Computed values

When NaLi2RuH5 (Immm, orthorhombic) is calculated with HSE06 hybrid DFT, the calculated smallest valence-to-conduction band separation at the same k-point is 2.92 eV and the calculated E_g^SOC is 2.30 eV.
We ran HSE06 hybrid DFT on Cs2Tl2CdF6 (C2/m) and found that its calculated smallest valence-to-conduction band separation at the same k-point is 5.03 eV, its calculated E_g^SOC is 4.78 eV and its calculated spin-orbit-corrected direct band-gap energy is 4.91 eV.
We ran r2SCAN meta-GGA on NaLi2PbF8 (P2/m) and found that its calculated smallest valence-to-conduction band separation at the same k-point is 1.95 eV and its calculated E_g^SOC is 1.93 eV.
When RbZn(HSeO3)2Br (P2/c, monoclinic) is calculated with r2SCAN meta-GGA, the calculated smallest valence-to-conduction band separation at the same k-point is 4.82 eV.